* Nb5C2N3 in Cm, neutral Nb vacancy (site 5 of 5), 30-atom cell, from the pure elements: PBE defect formation energy 3.8 eV
* In3GaAs2Sb2 in Cm, (010) surface, 11.0 Å film: PBEsol surface energy 0.5 J/m^2
* (11-20)-oriented HfNiSi4 surface in R-3m, no. 166, 3.7 Å thick: optB88-vdW (remark: doubtful: it includes the strain energy of another functional's geometry) surface energy 1.6 J/m^2
* (010)-oriented BaNCSCl surface in P21/m, no. 11, 9.1 Å thick: r²SCAN (remark: doubtful: it includes the strain energy of another functional's geometry) surface energy 0.3 J/m^2
* Nb2N3 in P-3m1, no. 164: r²SCAN mean atomic volume 10 Å3/atom
* rock-salt AgCl in Fm-3m, (110) surface, 15.4 Å film: HSE06 theoretical Eg^dir 2.462 eV; vs lab value: bulk AgCl (Fm-3m): smallest direct gap = 5.15 eV
* Au4ZnCd3 in R-3m: PET-MAD-S 1.6 (machine-learned potential) (remark: doubtful: it relaxed to a cell whose proportions differ from the given one's by over 8%) mean atomic volume 19 Å3/atom
* Zn2SSe in R3m, neutral Zn vacancy (next to 3 S and 1 Se), 28-atom cell: LAK (remark: doubtful: the moment doesn't fit the electron count, so bands are partly filled on this k-mesh) M_tot per cell 0.593 Bohr magnetons, maximum local spin moment 0.108 Bohr magnetons
* (11-20)-oriented CuGaSTe surface in R3m, no. 160, 6.0 Å thick: PBEsol E_vac − E_CBM 4.7 eV
* (001)-oriented Ta2NbC3 surface in I4/mmm, no. 139, 20.2 Å thick: PBEsol (remark: doubtful: it includes the strain energy of another functional's geometry) surface energy 1.8 J/m^2
* 2H-tin(IV) sulfide, sheet, 4L: optB86b-vdW hole effective mass (harmonic mean over directions) 1.877 m0
* Mg2AgZn in Fm-3m, no. 225: r²SCAN average DOS within approximately ±0.2 eV of the Fermi level 0.257 states/eV per atom, mean Fermi velocity ⟨vF⟩ 13.27 10⁵ m/s